Within GW (G0W0@HSE06), Ba3ZrTi2O9 in No. 164 is found to have a calculated energy gap of 4.03 eV.

Within PBEsol, CrRu2MgZn in No. 59 (+2.25% biaxial strain in the (100) plane, other dimensions held) is found to have a calculated energy gap of 0.00 eV.

Within M06-SX, In2Al4N5Sb in No. 156 is found to have a calculated energy gap of 0.00 eV.

RuO4 in No. 15 (at 3 GPa) was studied in GW (G0W0@r²SCAN), where its calculated energy gap equals 4.89 eV.

Mg3Cd2ZnO6 in No. 156 was studied in MGGAC, where its calculated energy gap equals 0.54 eV.

TaSn in No. 194 was studied in r2SCAN, where its calculated energy gap equals 0.00 eV.

C3H9ClPb in No. 11 (at 4 GPa) was studied in HSE06+D3, where its calculated energy gap equals 5.30 eV.

Within evGW0@r²SCAN, C6H8N2 in No. 14 (at 4.5 GPa) is found to have a calculated energy gap of 5.00 eV.